Computed values

Within DFT-PBEsol, monoclinic Y2HgZrO6 (yttrium mercury zirconium oxide) (P2_1/c, #14) is found to have a calculated band gap of 2.3 eV. Within DFT (LDA), monoclinic CdSn2GeO4 (Cm, #8) (fixed MgSn2GeO4 cell) is found to have a calculated band gap of 0.8 eV. orthorhombic Cd3HgSTe3 (Ima2, #46) was studied in MACE-MPA-0 (machine-learned potential), where its shear modulus (Hill average) equals 13.23 GPa, its Young's modulus (Hill average) equals 35.36 GPa, its highest zone-centre vibration of the computed cell equals 232.4 cm⁻¹, its energy relative to the R3m order equals 0.882 meV/atom, its Poisson's ratio (Hill average) equals 0.336 and its longitudinal speed of sound in a polycrystal equals 3.030 km/s. Within DFT-PBEsol, Ba2TiSnO6 (P4/mmm) (remark: doubtful) is found to have a hole mass (harmonic mean over directions) of 1.093 m_e. orthorhombic MnAl2Te4 (manganese aluminum telluride) (Fmm2, #42) (biaxial ε∥ = -2.4%, (001) plane) was studied in DFT-PBE, where its electron effective mass equals 0.60 electron masses. TaW3S4Se4 (P3m1) was studied in DFT-PBE (remark: doubtful), where its density of states within about 0.4 eV of the Fermi level equals 0.189 states/eV per atom. cubic intermetallic AuInAl (F-43m, #216) was studied in AM05, where its density of states within about 0.2 eV of the Fermi level equals 0.306 states/eV per atom and its mean Fermi velocity equals 11.78 10⁵ m/s. tetragonal CsHg4As3 (cesium mercury arsenide) (P4/mmm, #123) was studied in DFT-PBE (remark: doubtful), where its lattice constant a equals 4.869 Å and its lattice constant c equals 9.876 Å.